DFT results

- Sn2Co (space group I4/mcm, no. 140): r2SCAN modulus of rigidity 67 GPa, elastic modulus (E) 165 GPa
- CdGeTeO6 (space group P312, no. 149): r2SCAN average volume per atom 12.0 Å³/atom
- NO2SbF6 (space group Cmmm, no. 65): HSE06 with spin-orbit coupling ΔE_valley (VBM, HSE06) 0.000 meV, Rashba contribution to the spin texture at the conduction band edge (HSE06) 0.00 %, relative weight of the Rashba component in the HSE06 valence-band-edge spin texture 0.00 %
- Cr3Ta2Si (space group P63/mmc, no. 194): the Boltzmann equation for a metal (r²SCAN, scaled by Ziman's formula, with PBEsol's spin-orbit correction) phonon-limited electrical resistivity at 77 K from the Ziman formula 2.91 μΩ cm
- GaMgAgTe3 (space group Cc, no. 9): r²SCAN+rVV10 formation energy from the elements -0.52 eV atom⁻¹
- (170)-oriented CuTi2Ge4 surface (space group Cmcm, no. 63): r2SCAN work function 4.45 eV
- Ca2SnGe2 (space group P4/mbm): the bands' velocities (r²SCAN, with PBEsol's spin-orbit correction) r2SCAN plasma energy including any spin-orbit correction 4.07 eV
- PbBa3Cl4F4 (space group P4mm, no. 99): HSE06 computed band gap 5.60 eV
- Zn3CdSe4 (space group I-42m, no. 121), temperature: 300: r2SCAN phonon thermal conductivity κph in the direction where it is highest, from the Boltzmann equation with r2SCAN at 300 K 8.36 W/mK, isotope-pure κph at T = 300 K, averaged over directions (BTE, r2SCAN) 8.44 W/mK, 4-phonon to total scattering rate ratio for heat-carrying modes (phonon BTE, r2SCAN, 300 K) 14.9 %, Λ50 at 300 K (phonon BTE, r2SCAN) 141.9 nm, aa component of the lattice thermal conductivity tensor at 300 K (BTE with r2SCAN force constants) 8.36 W/mK, κ_lat,b (300 K, BTE, r2SCAN) 8.36 W/mK
- (010)-oriented Ag3SbSe4 surface (space group Pmn21, no. 31): r²SCAN+rVV10 surface formation energy 0.25 J m-2
- AlY5 (space group C2/m, no. 12), gap: HSE06, wavelength: 365, period: 100, width: 30, height: 150: r²SCAN+rVV10, with independent particles index of refraction of the film at 365 nm 1.65, imaginary refractive index k of the film at 365 nm 2.69
- Sn (space group Fm-3m): r²SCAN+rVV10 theoretical density 7.35 g/cc, decomposition energy (negative if stable) 188 meV/atom, cohesive energy of the solid 3.28 eV atom⁻¹, total density of states (TDOS) at EF 0.50 per eV per atom [measured: Sn (I41/amd): cohesive energy 3.12 eV per atom (sublimation energy); Sn (white, I41/amd): density 7.304 g/cm³ (293.15 K)]
- Ca2ZrO4 (space group Pbam): r2SCAN phonon thermal conductivity κph in the direction where it is highest, from the Boltzmann equation with r2SCAN at 300 K 13.32 W/mK
- In2CuSe4 (space group Fd-3m, no. 227): r²SCAN+rVV10 computed band gap 0.00 eV
- CoCu2SiO5 (space group C2/m, no. 12): HSE06 maximum IR mode intensity calculated with HSE06 891 km/mol per formula unit, ΣI_IR/V (all modes, HSE06) 50.60 km/mol per Å³, HSE06-calculated ratio of the strongest infrared line's strength to the summed strength of all lines 17 %, highest zone-centre vibrational wavenumber from HSE06, excluding the LO shift 968 cm^-1
- InY3N (space group Pm-3m, no. 221): a learned potential, on slabs that it relaxed and DFT didn't Wulff-averaged surface energy from slabs optimized by a machine learning interatomic potential without DFT relaxation 1.47 J m-2, surface area share of the dominant form in the equilibrium morphology (slabs relaxed by ML potential, not DFT) 53 %, equilibrium morphology flatness from MLFF-optimised slabs without DFT re-optimisation 1, elongation of the Wulff construction from slabs optimized with a machine learning interatomic potential but not with DFT 1, Wulff shape sphericity (MLIP-relaxed slabs, no DFT relaxation) 0.94